DFT results

We ran scalar-relativistic PBE0 on an isolated neutral Sr–Bi atom pair (lowest state found, impact parameter b = 0, vs. Ecm) (remark: not checked against measurements; lacks spin-orbit coupling, which matters here) and found that its minimum internuclear distance at a collision energy of 1 eV is 2.399 Å, its minimum internuclear distance at a collision energy of 3 eV is 2.203 Å, its minimum internuclear distance at a collision energy of 10 eV is 1.915 Å, its minimum internuclear distance at a collision energy of 30 eV is 1.612 Å and its minimum internuclear distance at a collision energy of 100 eV is 1.279 Å.
When an O atom (bonded to 3 In at 2.05 to 2.18 Å) in amorphous indium gallium zinc oxide with an atomic ratio of In:Ga:Zn = 3:1:2 (pristine, quenched model 3) is calculated with LAK on r2SCAN geometries (remark: such values missed their lab check; a learned potential made the glass), the ¹⁷O quadrupolar coupling constant C_Q is -1.54 MHz.